First-principles data

orthorhombic Lu$_{3}$MgO (space group Pmmm, orthorhombic) by rVV10 → density of states within about 0.2 eV of the Fermi level 0.761 states/eV per atom
trigonal Sn$_{3}$Ti$_{2}$S$_{10}$ (space group P-3m1, trigonal) by rVV10 → mean electron mass 0.97 m_e
trigonal ordered WSe$_{1.5}$Te$_{0.5}$ (space group P3m1, trigonal), (0001) plane strained biaxially by +3% by LDA (VWN) → calculated band gap 0.35 eV
SmGaSe2 (space group Pm) by PBEsol+SOC → density of states within about 0.2 eV of the Fermi level 2.246 states/eV per atom, largest spin moment on one atom 5.267 μB, largest orbital moment on one atom, in size 2.014 μB